DFT results

r2SCAN run on Ti2Ir in I4/mmm, (001) surface, ending in half a plane of Ir over Ti finished: shift of the outer Ir atoms toward the vacuum, relative to the slab midplane = -0.29 Å
r2SCAN run on Zr3Sb in I-4, (100) slab, Zr-terminated, with Sb beneath finished: shift of the outer Zr atoms toward the vacuum, relative to the slab midplane = -0.23 Å
r2SCAN run on Zr5CoSb3 in P63/mcm, (10-10) surface, ending in Sb over Zr finished: shift of the outer Sb atoms toward the vacuum, relative to the slab midplane = 0.14 Å
r2SCAN run on monoclinic strontium chromate(VI), (011) slab, O-terminated, with O and Sr beneath finished: shift of the outer O atoms toward the vacuum, relative to the slab midplane = -0.01 Å
r2SCAN run on LaAu2In2 in I4/mmm, (101) surface, ending in half a plane of La over In finished: shift of the outer La atoms toward the vacuum, relative to the slab midplane = -0.49 Å
r2SCAN run on MgSnO3 in R3c, (11-20) surface, ending in O over 2 O finished: shift of the outer O atoms toward the vacuum, relative to the slab midplane = -0.01 Å
r2SCAN run on Sr2Cu(PO4)2 in C2/m, (20-1) surface, ending in Sr over O finished: shift of the outer Sr atoms toward the vacuum, relative to the slab midplane = -0.38 Å
r²SCAN+rVV10 run on LaBiIn2Se4 in P2/m, (100) slab, terminated by half a layer of BiIn, with Se beneath finished: shift of the outer Bi atoms toward the vacuum, relative to the slab midplane = -0.50 Å, shift of the outer In atoms toward the vacuum, relative to the slab midplane = -0.15 Å
r2SCAN run on SrNi3Ge2 in P63/mmc, (10-10) surface, ending in half a plane of SrNi over NiGe finished: shift of the outer Sr atoms toward the vacuum, relative to the slab midplane = -0.03 Å, shift of the outer Ni atoms toward the vacuum, relative to the slab midplane = -0.39 Å
r²SCAN+rVV10 run on ZnCr2Te4 in Fd-3m, (111) slab, terminated by half a layer of Cr, with Zn beneath finished: shift of the outer Cr atoms toward the vacuum, relative to the slab midplane = -0.26 Å
r2SCAN run on Nd2Ni2Al in Immm, (101) slab, terminated by half a layer of Ni, with Nd beneath finished: shift of the outer Ni atoms toward the vacuum, relative to the slab midplane = -0.38 Å
r2SCAN run on BaCa2MgSi2O8 in P-3, (10-10) slab, terminated by half a layer of BaMg, with O beneath finished: shift of the outer Ba atoms toward the vacuum, relative to the slab midplane = -0.24 Å, shift of the outer Mg atoms toward the vacuum, relative to the slab midplane = -0.50 Å
r2SCAN run on CuIrF6 in P-1, (111) slab, terminated by half a layer of F, with 2 F and CuIr beneath finished: shift of the outer F atoms toward the vacuum, relative to the slab midplane = 0.12 Å
r2SCAN run on Sc2Mg2Ag in I4/mmm, (101) surface, ending in half a plane of Ag over Mg finished: shift of the outer Ag atoms toward the vacuum, relative to the slab midplane = -0.20 Å
r²SCAN+rVV10 run on Sr2ZnBi2 in Ibam, (110) slab, Sr-terminated, with Bi beneath finished: shift of the outer Sr atoms toward the vacuum, relative to the slab midplane = -0.22 Å
r²SCAN+U run on harmunite (monocalcium ferrite), (100) slab, Ca-terminated, with O beneath finished: shift of the outer Ca atoms toward the vacuum, relative to the slab midplane = -0.28 Å
r2SCAN run on Tb2Ni2In in Cmmm, (010) surface, ending in half a plane of In over Tb finished: shift of the outer In atoms toward the vacuum, relative to the slab midplane = -0.14 Å
r2SCAN run on Sc2Mn3Ru in C2/m, (20-1) surface, ending in half a plane of Mn over Sc finished: shift of the outer Mn atoms toward the vacuum, relative to the slab midplane = 0.06 Å
r²SCAN+rVV10 run on La6OsI10 in P-1, (001) slab, I-terminated, with I and I beneath finished: shift of the outer I atoms toward the vacuum, relative to the slab midplane = 0.00 Å
r2SCAN run on Ca2Pt2Ga in C2/c, (110) slab, Ca-terminated, with Pt beneath finished: shift of the outer Ca atoms toward the vacuum, relative to the slab midplane = -0.17 Å
r²SCAN+rVV10 run on Ag2Ga2Te3S in C2, (001) slab, terminated by half a layer of Te, with Ag beneath finished: shift of the outer Te atoms toward the vacuum, relative to the slab midplane = 0.19 Å
r2SCAN run on ScAl(BO3)2 in R-3, (01-12) slab, BO-terminated, with 2 O beneath finished: shift of the outer O atoms toward the vacuum, relative to the slab midplane = -0.17 Å, shift of the outer B atoms toward the vacuum, relative to the slab midplane = -0.53 Å
r²SCAN+rVV10 run on Ba5TeSe4 in Immm, (010) slab, Ba5TeSe4-terminated, with Ba5TeSe4 beneath finished: shift of the outer Se atoms toward the vacuum, relative to the slab midplane = -0.09 Å, shift of the outer Te atoms toward the vacuum, relative to the slab midplane = 0.19 Å
r2SCAN run on full-Heusler Co2MnSb, (110) slab, Co2MnSb-terminated, with Co2MnSb beneath finished: shift of the outer Co atoms toward the vacuum, relative to the slab midplane = -0.08 Å, shift of the outer Mn atoms toward the vacuum, relative to the slab midplane = -0.05 Å, shift of the outer Sb atoms toward the vacuum, relative to the slab midplane = 0.13 Å